First-principles data

formula, space group, method, result
Mn3Ge2, R-3m, r2SCAN, ⟨V_Bader⟩(Mn) 11.9 Å3; ⟨V_Bader⟩(Ge) 19.8 Å3
ordered Nb2Sn0.5Ge0.5B, P-6m2, r2SCAN, ⟨V_Bader⟩(Nb) 14.1 Å3; ⟨V_Bader⟩(Sn) 24.2 Å3; ⟨V_Bader⟩(Ge) 19.8 Å3; ⟨V_Bader⟩(B) 12.5 Å3
MgNi2RhN, P4/mmm, r2SCAN, ⟨V_Bader⟩(Mg) 5.3 Å3; ⟨V_Bader⟩(Ni) 13.0 Å3; ⟨V_Bader⟩(Rh) 18.9 Å3; ⟨V_Bader⟩(N) 7.8 Å3
BaAg2IrBr8, P-1, r2SCAN+rVV10, ⟨V_Bader⟩(Ag) 20.2 Å3; ⟨V_Bader⟩(Ba) 27.7 Å3; ⟨V_Bader⟩(Ir) 16.0 Å3; ⟨V_Bader⟩(Br) 31.9 Å3
Y4NiIr3, Pmmm, r2SCAN, ⟨V_Bader⟩(Y) 14.1 Å3; ⟨V_Bader⟩(Ni) 21.1 Å3; ⟨V_Bader⟩(Ir) 26.8 Å3
Sc3Cu2Ga3, Cmcm, r2SCAN, ⟨V_Bader⟩(Sc) 12.0 Å3; ⟨V_Bader⟩(Cu) 18.4 Å3; ⟨V_Bader⟩(Ga) 21.8 Å3
C11H13N3O3, P21, r2SCAN+rVV10, ⟨V_Bader⟩(C) 10.0 Å3; ⟨V_Bader⟩(H) 4.3 Å3; ⟨V_Bader⟩(O) 18.6 Å3; ⟨V_Bader⟩(N) 15.5 Å3
SrCuCrTe3, Cmcm, r2SCAN+rVV10, ⟨V_Bader⟩(Sr) 19.8 Å3; ⟨V_Bader⟩(Cu) 14.8 Å3; ⟨V_Bader⟩(Cr) 12.9 Å3; ⟨V_Bader⟩(Te) 35.8 Å3
EuPt2Si2, P4/nmm, r2SCAN, ⟨V_Bader⟩(Eu) 17.6 Å3; ⟨V_Bader⟩(Pt) 23.4 Å3; ⟨V_Bader⟩(Si) 12.3 Å3
CuAl2Si2O7F2, Pnma, r2SCAN+U, ⟨V_Bader⟩(Cu) 11.7 Å3; ⟨V_Bader⟩(Al) 3.1 Å3; ⟨V_Bader⟩(Si) 2.8 Å3; ⟨V_Bader⟩(O) 14.4 Å3; ⟨V_Bader⟩(F) 12.1 Å3
Ta14NbW, Cmmm, r2SCAN, ⟨V_Bader⟩(Ta) 17.8 Å3; ⟨V_Bader⟩(Nb) 16.5 Å3; ⟨V_Bader⟩(W) 20.8 Å3
C15H17N3O3S, P-1, r2SCAN+rVV10, ⟨V_Bader⟩(C) 9.0 Å3; ⟨V_Bader⟩(H) 6.0 Å3; ⟨V_Bader⟩(O) 15.5 Å3; ⟨V_Bader⟩(N) 12.6 Å3; ⟨V_Bader⟩(S) 30.9 Å3
CsTl2BiI6, R3, r2SCAN+rVV10, ⟨V_Bader⟩(Cs) 41.8 Å3; ⟨V_Bader⟩(Tl) 33.7 Å3; ⟨V_Bader⟩(Bi) 24.8 Å3; ⟨V_Bader⟩(I) 54.4 Å3
Li6VCl8 Suzuki phase, -, r2SCAN+U, ⟨V_Bader⟩(Li) 3.6 Å3; ⟨V_Bader⟩(V) 11.1 Å3; ⟨V_Bader⟩(Cl) 29.6 Å3
La2CoZnSb, P4/mmm, r2SCAN+rVV10, ⟨V_Bader⟩(La) 23.4 Å3; ⟨V_Bader⟩(Co) 16.9 Å3; ⟨V_Bader⟩(Zn) 19.7 Å3; ⟨V_Bader⟩(Sb) 41.4 Å3
BaAu4In2Ga, R-3m, r2SCAN, ⟨V_Bader⟩(Ba) 28.0 Å3; ⟨V_Bader⟩(Au) 25.7 Å3; ⟨V_Bader⟩(In) 21.0 Å3; ⟨V_Bader⟩(Ga) 13.3 Å3